According to MACE-MPA-0 (machine-learned potential), Nb3SnTe6 (space group P6322) (remark: without LO-TO splitting) has a top optical phonon of 246 cm-1.
At the DFT (PBEsol) level, tetragonal Zr2PtSiGe (space group I4/m) (remark: without LO-TO splitting) shows a top optical phonon of 389 cm-1.
At the PET-OMat-S (machine-learned potential) level, tetragonal Co5WSi4 (space group P4/mmm) (remark: without LO-TO splitting) shows a top optical phonon of 359 cm-1.
According to MACE-MPA-0+D3(BJ) (machine-learned potential), Lu3NbO7 (space group Pnma) (remark: without LO-TO splitting) has a top optical phonon of 894 cm-1.